Task: estimate the r2SCAN shifted to the HSE06 gap with spin–orbit coupling result for BiSrNaSe₃ (P2₁/m, #11).
Answer: n (λ = 589 nm, E at 22° to a) 3.34, 589 nm refractive index for polarization 22° off the c-axis 3.45 and n_b(589 nm) 3.99

Task: estimate the r2SCAN+rVV10 result for antimony-121 Mössbauer spectra of MnSbSe₂ (P2₁/m, #11).
Answer: chemical isomer shift of antimony with respect to InSb -3.75 mm/s, eQV_zz(Sb) -11.40 mm/s, zz component of the Sb electric-field-gradient tensor in its principal axis system 26.0 ×10²¹ V/m² and Sb-site field-gradient asymmetry parameter 0.30

Task: estimate the r2SCAN+rVV10 result for C₉H₁₅CoNO₇P₂ (Cc, #9).
Answer: m_e* (DOS) 13 m_0, effective density of states for electrons at room temperature 1.2e+21 cm⁻³, ΔE to next CB (same spin) 1.07 eV, hole density-of-states effective mass 25 m_0, hole effective density of states (Nv) at room temperature 3.2e+21 cm⁻³ and VB1–VB2 splitting in the spin channel of the VBM 0.01 eV

Q: What does r2SCAN+rVV10 give for Sn₂UF₈ (C2/m, #12)?
A: The minimum tin–fluorine bond distance d_min is 2.12 Å and the minimum uranium–fluorine bond distance d_min is 2.16 Å.